formula  symmetry  system  functional  remark  result
RhMnNi2Se8  C2/m  at 1 GPa  r2SCAN  not the ground state  mean density of states in a window of roughly ±0.4 eV centred on EF 0.355 states/eV per atom; spin polarization near EF 7.35 %; highest spin moment of any atom 3.293 μB
monoclinic Ti₈Si₂C₃N  Cm  +3% shear, axes [001] and [010]  r2SCAN  -  mean density of states in a window of roughly ±0.4 eV centred on EF 0.442 states/eV per atom; strain energy Es 5.375 meV per atom; shearing stress 4.593 GPa
hexagonal WNb₃Se₈  P-6m2  -  GFN1-xTB (tight binding)  -  mean density of states in a window of roughly ±0.4 eV centred on EF 0.850 states/eV per atom
orthorhombic WTiMo₂S₈  Imm2  under uniaxial strain of +0.8% in the [001] direction  rev-vdW-DF2  -  mean density of states in a window of roughly ±0.4 eV centred on EF 0.302 states/eV per atom; strain energy Es 0.577 meV per atom; uniaxial stress (+ tensile, − compressive) 1.505 GPa
orthorhombic Zn₅MnPt₆  Immm  -  HSE12  not the ground state  mean density of states in a window of roughly ±0.4 eV centred on EF 0.171 states/eV per atom; spin polarization near EF -2.64 %; highest spin moment of any atom 4.447 μB
monoclinic W₅Mo₇  P2/m  -  WC  doubtful  mean density of states in a window of roughly ±0.4 eV centred on EF 0.564 states/eV per atom
orthorhombic Fe₅Pd₆Ge  Immm  lattice fixed to that of Fe₅Ni₆Ge  PBEsol  -  mean density of states in a window of roughly ±0.4 eV centred on EF 0.757 states/eV per atom; spin polarization near EF -27.18 %; highest spin moment of any atom 2.523 μB
orthorhombic Cu₃SbTe₄  Fmm2  ordered, space group I-4  v2-sregTM  -  mean density of states in a window of roughly ±0.4 eV centred on EF 0.379 states/eV per atom
Cr7Te8  C2/m  -  v2-sregTM  -  mean density of states in a window of roughly ±0.4 eV centred on EF 0.515 states/eV per atom; spin polarization near EF 34.12 %; highest spin moment of any atom 3.443 μB
CsUAgS3  Cmcm  -  AM05  -  mean density of states in a window of roughly ±0.4 eV centred on EF 1.036 states/eV per atom; spin polarization near EF 98.70 %; highest spin moment of any atom 2.013 μB
tetragonal YSn₃  P4/mmm  -  MS1  -  mean density of states in a window of roughly ±0.4 eV centred on EF 0.482 states/eV per atom
tetragonal IrAlO₄  I4₁md  -  HSE06  -  mean density of states in a window of roughly ±0.4 eV centred on EF 0.167 states/eV per atom
orthorhombic Sr₂Bi₂Se₇  Imma  -  MS0  -  mean density of states in a window of roughly ±0.4 eV centred on EF 0.276 states/eV per atom
triclinic Si₄CSn₂Ge  P1  -  HISS  -  mean density of states in a window of roughly ±0.4 eV centred on EF 0.198 states/eV per atom
trigonal V₅S₄Se₆  P3m1  uniaxial strain ∥ [1-100]: -3.6%, transverse dimensions constant  rMS-RPBEl  -  mean density of states in a window of roughly ±0.4 eV centred on EF 0.603 states/eV per atom
trigonal MoReS₄  P-3m1  at a pressure of 0.5 GPa  LDA  -  mean density of states in a window of roughly ±0.4 eV centred on EF 0.559 states/eV per atom
monoclinic HfTiZr₂Te₈  C2  -  r²SCAN+D3(BJ)  -  mean density of states in a window of roughly ±0.4 eV centred on EF 0.329 states/eV per atom
hexagonal YNi₄B  P6/mmm  at a pressure of 5 GPa  LDA  -  mean density of states in a window of roughly ±0.4 eV centred on EF 0.555 states/eV per atom
Au2Cu  Fmmm  I4/mmm order  LAK  -  mean density of states in a window of roughly ±0.4 eV centred on EF 0.267 states/eV per atom
hexagonal Sr₅Ga₅Sn  P-6m2  -  r²SCAN+rVV10  -  mean density of states in a window of roughly ±0.4 eV centred on EF 0.334 states/eV per atom
monoclinic NiSi₂P₃  Cm  ordered, space group Cm  AM05  -  mean density of states in a window of roughly ±0.4 eV centred on EF 0.305 states/eV per atom; energy relative to the Imm2 ordering 45.43 meV per atom
tetragonal Hf₅SnSi₂  I4/mcm  -  HSE06  -  mean density of states in a window of roughly ±0.4 eV centred on EF 0.692 states/eV per atom
hexagonal ScMn₆Al₂Ge₄  P-6m2  FM  WC  -  mean density of states in a window of roughly ±0.4 eV centred on EF 0.763 states/eV per atom; spin polarization near EF 35.42 %; highest spin moment of any atom 1.680 μB
tetragonal CrPt₂Cd  P4/mmm  -  r2SCAN  -  mean density of states in a window of roughly ±0.4 eV centred on EF 0.674 states/eV per atom; GH 66.94 GPa; Young's modulus (Voigt–Reuss–Hill average) 177.5 GPa; highest spin moment of any atom 3.007 μB; νH 0.326; polycrystalline longitudinal sound velocity 4.201 km/s